Simulation summary

At the HSE06 level, a sheet of VMo₂Se₆ (space group No. 8) (1 layer thick) shows an electron affinity of 5.06 eV.

At the HISS level, the (110) face of MoMg₃N₄ (space group No. 12) (t_film = 11.2 Å) shows an electron affinity of 2.25 eV.

According to r2SCAN+rVV10, a sheet of Ge₂STe (space group No. 26) (4-layer slab) (remark: doubtful) has an electron affinity of 3.54 eV.

According to TASK, a sheet of BiSBr (space group No. 11) (1 layer thick) has an electron affinity of 4.17 eV.

According to r2SCAN+D3(BJ), the (110) surface of CdPo (space group F-43m) (7.1 Å film) has an electron affinity of 3.85 eV.

At the HSEsol level, the (001) face of MgCa₂O₃ (space group No. 71) (t_film = 4.9 Å) shows an electron affinity of 1.26 eV.

According to LDA, the (001) face of Hg₃Cs₂Ge₂S₈ (space group No. 2) (t_film = 8.5 Å) has an electron affinity of 3.87 eV.

According to PBEsol, the (001) face of MoSrO₄ (space group No. 14) (t_film = 7.0 Å) has an electron affinity of 3.37 eV.

According to mBEEF, the (010) face of Al₅P₃As₂ (space group No. 8) (t_film = 7.8 Å) has an electron affinity of 4.32 eV.

According to rVV10, a sheet of Sb₂Te₃ (space group No. 164) (1 layer thick) has an electron affinity of 4.51 eV.

According to PBEsol, the (100) face of HgGeSe (space group No. 11) (t_film = 7.9 Å) has an electron affinity of 4.07 eV.

According to TASK, the (001) face of BiIrTe (space group No. 198) (t_film = 9.8 Å) has an electron affinity of 4.29 eV.

At the r²SCAN level, the (010) face of In₅AsSb₄ (space group No. 8) (t_film = 4.6 Å) shows an electron affinity of 3.68 eV.

According to WC, the (100) face of MgBa₂F₆ (space group No. 139) (t_film = 6.0 Å) has an electron affinity of 1.04 eV.

At the HSE06 level, the (0001) face of NiMgO₃ (space group No. 148) (t_film = 4.5 Å) shows an electron affinity of 2.29 eV.

At the r2SCAN+rVV10 level, a sheet of WTe₂ shows an electron affinity of 3.80 eV.

According to WC, the (110) surface of LaPtAs (space group I41md) (7.4 Å film) has an electron affinity of 3.38 eV.

According to HSE06, the (100) face of ZnHg₃Se₄ (space group No. 121) (t_film = 15.0 Å) has an electron affinity of 5.49 eV.

According to PBEsol+D3(BJ), the (110) face of δ-AlLiO₂ (t_film = 8.2 Å) has an electron affinity of 1.95 eV.

At the r²SCAN level, a (001) film of HfCdF₆ (thickness ≈ 8 Å, Cl substituted for the outermost F) shows an electron affinity of 4.32 eV.

According to HSE12s, the (112̄0) face of CuCoSr₂P₂ (space group No. 187) (t_film = 5.9 Å) has an electron affinity of 2.85 eV.

According to HISS, the (100) face of AuNaO₂ (space group No. 63) (t_film = 3.6 Å) has an electron affinity of 2.06 eV.

At the HSEsol level, a (10-10) film of CdO (thickness ≈ 13 Å, S substituted for the outermost O) shows an electron affinity of 5.86 eV.

According to r2SCAN+SOC, the (110) face of Cd₂SSe (space group No. 141) (t_film = 7.8 Å) has an electron affinity of 4.75 eV.

According to optPBE-vdW, the (001) face of FeTlBr₃ (space group No. 62) (t_film = 22.6 Å) has an electron affinity of 4.55 eV.

According to WC, the (010) face of Ti₂Ga₂O₇ (space group No. 14) (t_film = 9.8 Å) has an electron affinity of 4.54 eV.

According to HSE12, the (112̄0) face of CdMgTe₂ (space group No. 160) (t_film = 9.2 Å) has an electron affinity of 3.27 eV.

At the r²SCAN level, the (001) face of Sr₂SiO₄ (space group No. 70) (t_film = 9.7 Å) shows an electron affinity of 1.93 eV.

According to HSE06, the (112̄0) face of Cu₂CeLiP₂ (space group No. 164) (t_film = 4.0 Å) (remark: doubtful) has an electron affinity of 2.74 eV.

According to optB88-vdW, a sheet of Sn2HfSiO6 (space group R3) (2 layers) (remark: doubtful) has an electron affinity of 2.42 eV.

According to AM05, the (010) face of In₂AgTe₃I (space group No. 8) (t_film = 6.7 Å) has an electron affinity of 4.10 eV.

At the r²SCAN level, a sheet of AsS₂ shows an electron affinity of 3.71 eV.